{"formula": "a-Te0.44Se0.33Ge0.23", "xc": "r2SCAN+rVV10", "remark": "a learned potential made the glass; this method failed its lab check; its conductivities tend to be low", "thermal conductivity at 600 K from Allen-Feldman theory [W/(m K)]": 0.126}
{"formula": "amorphous B43N29C28 at 3.231 g/cm³", "xc": "r2SCAN+rVV10", "remark": "a learned potential made the glass; the glass is under strong stress; this method failed its lab check; its conductivities tend to be low", "thermal conductivity at 600 K from Allen-Feldman theory [W/(m K)]": 3.58}
{"formula": "a-Se0.37Ge0.34As0.29", "xc": "r2SCAN+rVV10", "remark": "a learned potential made the glass; this method failed its lab check; its conductivities tend to be low", "thermal conductivity at 600 K from Allen-Feldman theory [W/(m K)]": 0.189}
{"formula": "a-Sn0.38In0.32Si0.3O1.84", "xc": "r2SCAN+rVV10", "remark": "a learned potential made the glass; this method failed its lab check; its conductivities tend to be low", "thermal conductivity at 600 K from Allen-Feldman theory [W/(m K)]": 0.734}
{"formula": "amorphous Si7Ge5Te61Se27", "xc": "r2SCAN+rVV10", "remark": "a learned potential made the glass; this method failed its lab check; its conductivities tend to be low", "thermal conductivity at 600 K from Allen-Feldman theory [W/(m K)]": 0.125}
{"formula": "a-In0.58Ge0.23Mg0.19O1.52", "xc": "r2SCAN+rVV10", "remark": "a learned potential made the glass; this method failed its lab check; its conductivities tend to be low", "thermal conductivity at 100 K from Allen-Feldman theory [W/(m K)]": 0.411, "thermal conductivity at 150 K from Allen-Feldman theory [W/(m K)]": 0.544, "thermal conductivity at 200 K from Allen-Feldman theory [W/(m K)]": 0.635, "thermal conductivity at 250 K from Allen-Feldman theory [W/(m K)]": 0.697, "thermal conductivity at 400 K from Allen-Feldman theory [W/(m K)]": 0.791, "thermal conductivity at 500 K from Allen-Feldman theory [W/(m K)]": 0.819}
{"formula": "melt-quenched amorphous La2O3-doped SiO2 (5.3 mol% La2O3)", "xc": "r2SCAN+rVV10", "remark": "a learned potential made the glass; the cells have voids; this method failed its lab check; its conductivities tend to be low", "thermal conductivity at 100 K from Allen-Feldman theory [W/(m K)]": 0.429, "thermal conductivity at 150 K from Allen-Feldman theory [W/(m K)]": 0.590, "thermal conductivity at 200 K from Allen-Feldman theory [W/(m K)]": 0.704, "thermal conductivity at 250 K from Allen-Feldman theory [W/(m K)]": 0.787, "thermal conductivity at 400 K from Allen-Feldman theory [W/(m K)]": 0.937, "thermal conductivity at 500 K from Allen-Feldman theory [W/(m K)]": 0.993}
{"formula": "a-Ge0.87Si0.13Ox", "xc": "r2SCAN+rVV10", "remark": "a learned potential made the glass; this method failed its lab check; its conductivities tend to be low", "thermal conductivity at 600 K from Allen-Feldman theory [W/(m K)]": 0.633}
{"formula": "a-Ta0.5Ti0.32Bi0.18O2.16", "xc": "r2SCAN+rVV10", "remark": "a learned potential made the glass; this method failed its lab check; its conductivities tend to be low", "thermal conductivity at 600 K from Allen-Feldman theory [W/(m K)]": 0.871}
{"formula": "a-Ge0.42Se0.31Te0.19P0.08", "xc": "r2SCAN+rVV10", "remark": "a learned potential made the glass; this method failed its lab check; its conductivities tend to be low", "thermal conductivity at 600 K from Allen-Feldman theory [W/(m K)]": 0.172}
{"formula": "a-La0.72Sr0.28O1.36", "xc": "r2SCAN+rVV10", "remark": "a learned potential made the glass; this method failed its lab check; its conductivities tend to be low", "thermal conductivity at 600 K from Allen-Feldman theory [W/(m K)]": 0.752}
{"formula": "a-Si0.51Li0.34Ge0.15O1.49", "xc": "r2SCAN+rVV10", "remark": "a learned potential made the glass; this method failed its lab check; its conductivities tend to be low", "thermal conductivity at 100 K from Allen-Feldman theory [W/(m K)]": 0.445, "thermal conductivity at 150 K from Allen-Feldman theory [W/(m K)]": 0.622, "thermal conductivity at 200 K from Allen-Feldman theory [W/(m K)]": 0.743, "thermal conductivity at 250 K from Allen-Feldman theory [W/(m K)]": 0.829, "thermal conductivity at 400 K from Allen-Feldman theory [W/(m K)]": 0.975, "thermal conductivity at 500 K from Allen-Feldman theory [W/(m K)]": 1.03}
{"formula": "amorphous Bi43Pb37Ba20 oxide", "xc": "r2SCAN+rVV10", "remark": "a learned potential made the glass; this method failed its lab check; its conductivities tend to be low", "thermal conductivity at 600 K from Allen-Feldman theory [W/(m K)]": 0.377}
{"formula": "a-Se0.55Te0.38Ge0.07", "xc": "r2SCAN+rVV10", "remark": "a learned potential made the glass; this method failed its lab check; its conductivities tend to be low", "thermal conductivity at 100 K from Allen-Feldman theory [W/(m K)]": 0.124, "thermal conductivity at 150 K from Allen-Feldman theory [W/(m K)]": 0.129, "thermal conductivity at 200 K from Allen-Feldman theory [W/(m K)]": 0.130, "thermal conductivity at 250 K from Allen-Feldman theory [W/(m K)]": 0.131, "thermal conductivity at 400 K from Allen-Feldman theory [W/(m K)]": 0.132, "thermal conductivity at 500 K from Allen-Feldman theory [W/(m K)]": 0.133}
{"formula": "amorphous hafnium yttrium silicon oxynitride (Y/(Hf+Y+Si) = 0.39, Si/(Hf+Y+Si) = 0.11, N/(N+O) = 0.13)", "xc": "r2SCAN+rVV10", "remark": "a learned potential made the glass; this method failed its lab check; its conductivities tend to be low", "thermal conductivity at 100 K from Allen-Feldman theory [W/(m K)]": 0.403, "thermal conductivity at 150 K from Allen-Feldman theory [W/(m K)]": 0.549, "thermal conductivity at 200 K from Allen-Feldman theory [W/(m K)]": 0.655, "thermal conductivity at 250 K from Allen-Feldman theory [W/(m K)]": 0.731, "thermal conductivity at 400 K from Allen-Feldman theory [W/(m K)]": 0.850, "thermal conductivity at 500 K from Allen-Feldman theory [W/(m K)]": 0.886}
{"formula": "a-Zn0.67Sn0.33Ox", "xc": "r2SCAN+rVV10", "remark": "a learned potential made the glass; this method failed its lab check; its conductivities tend to be low", "thermal conductivity at 600 K from Allen-Feldman theory [W/(m K)]": 0.916}
{"formula": "a-S0.59Ge0.21As0.2", "xc": "r2SCAN+rVV10", "remark": "a learned potential made the glass; this method failed its lab check; its conductivities tend to be low", "thermal conductivity at 600 K from Allen-Feldman theory [W/(m K)]": 0.208}
{"formula": "amorphous In39Ga30Zn19Sn12 oxide", "xc": "r2SCAN+rVV10", "remark": "a learned potential made the glass; this method failed its lab check; its conductivities tend to be low", "thermal conductivity at 100 K from Allen-Feldman theory [W/(m K)]": 0.448, "thermal conductivity at 150 K from Allen-Feldman theory [W/(m K)]": 0.588, "thermal conductivity at 200 K from Allen-Feldman theory [W/(m K)]": 0.683, "thermal conductivity at 250 K from Allen-Feldman theory [W/(m K)]": 0.749, "thermal conductivity at 400 K from Allen-Feldman theory [W/(m K)]": 0.850, "thermal conductivity at 500 K from Allen-Feldman theory [W/(m K)]": 0.881}
{"formula": "a-In0.4Sn0.34Si0.26O1.8", "xc": "r2SCAN+rVV10", "remark": "a learned potential made the glass; this method failed its lab check; its conductivities tend to be low", "thermal conductivity at 600 K from Allen-Feldman theory [W/(m K)]": 0.767}
{"formula": "a-In0.37Mg0.27Sn0.19W0.17O1.71", "xc": "r2SCAN+rVV10", "remark": "a learned potential made the glass; this method failed its lab check; its conductivities tend to be low", "thermal conductivity at 100 K from Allen-Feldman theory [W/(m K)]": 0.387, "thermal conductivity at 150 K from Allen-Feldman theory [W/(m K)]": 0.523, "thermal conductivity at 200 K from Allen-Feldman theory [W/(m K)]": 0.618, "thermal conductivity at 250 K from Allen-Feldman theory [W/(m K)]": 0.684, "thermal conductivity at 400 K from Allen-Feldman theory [W/(m K)]": 0.788, "thermal conductivity at 500 K from Allen-Feldman theory [W/(m K)]": 0.819}
{"formula": "a-Ta0.5Bi0.26Nb0.24O2.24", "xc": "r2SCAN+rVV10", "remark": "a learned potential made the glass; this method failed its lab check; its conductivities tend to be low", "thermal conductivity at 600 K from Allen-Feldman theory [W/(m K)]": 0.717}
{"formula": "a-Hf0.53Al0.47O1.77", "xc": "r2SCAN+rVV10", "remark": "a learned potential made the glass; this method failed its lab check; its conductivities tend to be low", "thermal conductivity at 600 K from Allen-Feldman theory [W/(m K)]": 1.09}
{"formula": "a-Te0.66Sb0.14Ge0.12Ga0.08", "xc": "r2SCAN+rVV10", "remark": "a learned potential made the glass; this method failed its lab check; its conductivities tend to be low", "thermal conductivity at 100 K from Allen-Feldman theory [W/(m K)]": 0.136, "thermal conductivity at 150 K from Allen-Feldman theory [W/(m K)]": 0.141, "thermal conductivity at 200 K from Allen-Feldman theory [W/(m K)]": 0.143, "thermal conductivity at 250 K from Allen-Feldman theory [W/(m K)]": 0.144, "thermal conductivity at 400 K from Allen-Feldman theory [W/(m K)]": 0.145, "thermal conductivity at 500 K from Allen-Feldman theory [W/(m K)]": 0.145}
{"formula": "a-Al0.78Y0.22Ox", "xc": "r2SCAN+rVV10", "remark": "a learned potential made the glass; this method failed its lab check; its conductivities tend to be low", "thermal conductivity at 100 K from Allen-Feldman theory [W/(m K)]": 0.482, "thermal conductivity at 150 K from Allen-Feldman theory [W/(m K)]": 0.731, "thermal conductivity at 200 K from Allen-Feldman theory [W/(m K)]": 0.919, "thermal conductivity at 250 K from Allen-Feldman theory [W/(m K)]": 1.06, "thermal conductivity at 400 K from Allen-Feldman theory [W/(m K)]": 1.29, "thermal conductivity at 500 K from Allen-Feldman theory [W/(m K)]": 1.37}
{"formula": "a-Te0.54Ge0.23Sb0.23", "xc": "r2SCAN+rVV10", "remark": "a learned potential made the glass; this method failed its lab check; its conductivities tend to be low", "thermal conductivity at 600 K from Allen-Feldman theory [W/(m K)]": 0.169}
{"formula": "a-Sb0.36Se0.33Te0.31", "xc": "r2SCAN+rVV10", "remark": "a learned potential made the glass; this method failed its lab check; its conductivities tend to be low", "thermal conductivity at 100 K from Allen-Feldman theory [W/(m K)]": 0.152, "thermal conductivity at 150 K from Allen-Feldman theory [W/(m K)]": 0.160, "thermal conductivity at 200 K from Allen-Feldman theory [W/(m K)]": 0.163, "thermal conductivity at 250 K from Allen-Feldman theory [W/(m K)]": 0.165, "thermal conductivity at 400 K from Allen-Feldman theory [W/(m K)]": 0.166, "thermal conductivity at 500 K from Allen-Feldman theory [W/(m K)]": 0.167}
{"formula": "a-Ta0.88Sc0.12O2.38", "xc": "r2SCAN+rVV10", "remark": "a learned potential made the glass; this method failed its lab check; its conductivities tend to be low", "thermal conductivity at 100 K from Allen-Feldman theory [W/(m K)]": 0.365, "thermal conductivity at 150 K from Allen-Feldman theory [W/(m K)]": 0.492, "thermal conductivity at 200 K from Allen-Feldman theory [W/(m K)]": 0.583, "thermal conductivity at 250 K from Allen-Feldman theory [W/(m K)]": 0.650, "thermal conductivity at 400 K from Allen-Feldman theory [W/(m K)]": 0.764, "thermal conductivity at 500 K from Allen-Feldman theory [W/(m K)]": 0.802}
{"formula": "amorphous silicon zirconium oxynitride (Zr/(Si+Zr) = 0.11, N/(N+O) = 0.76)", "xc": "r2SCAN+rVV10", "remark": "a learned potential made the glass; this method failed its lab check; its conductivities tend to be low", "thermal conductivity at 600 K from Allen-Feldman theory [W/(m K)]": 1.46}
{"formula": "a-S0.34Se0.33Ge0.25Si0.08", "xc": "r2SCAN+rVV10", "remark": "a learned potential made the glass; this method failed its lab check; its conductivities tend to be low", "thermal conductivity at 100 K from Allen-Feldman theory [W/(m K)]": 0.147, "thermal conductivity at 150 K from Allen-Feldman theory [W/(m K)]": 0.160, "thermal conductivity at 200 K from Allen-Feldman theory [W/(m K)]": 0.166, "thermal conductivity at 250 K from Allen-Feldman theory [W/(m K)]": 0.170, "thermal conductivity at 400 K from Allen-Feldman theory [W/(m K)]": 0.175, "thermal conductivity at 500 K from Allen-Feldman theory [W/(m K)]": 0.176}
{"formula": "a-ZnInSnOx (Zn:In:Sn = 79:13:8)", "xc": "r2SCAN+rVV10", "remark": "a learned potential made the glass; this method failed its lab check; its conductivities tend to be low", "thermal conductivity at 600 K from Allen-Feldman theory [W/(m K)]": 0.892}
{"formula": "a-Nb0.54Hf0.46O2.27", "xc": "r2SCAN+rVV10", "remark": "a learned potential made the glass; this method failed its lab check; its conductivities tend to be low", "thermal conductivity at 600 K from Allen-Feldman theory [W/(m K)]": 0.886}
{"formula": "amorphous Hf82Ta18 oxide", "xc": "r2SCAN+rVV10", "remark": "a learned potential made the glass; this method failed its lab check; its conductivities tend to be low", "thermal conductivity at 100 K from Allen-Feldman theory [W/(m K)]": 0.395, "thermal conductivity at 150 K from Allen-Feldman theory [W/(m K)]": 0.546, "thermal conductivity at 200 K from Allen-Feldman theory [W/(m K)]": 0.664, "thermal conductivity at 250 K from Allen-Feldman theory [W/(m K)]": 0.751, "thermal conductivity at 400 K from Allen-Feldman theory [W/(m K)]": 0.896, "thermal conductivity at 500 K from Allen-Feldman theory [W/(m K)]": 0.942}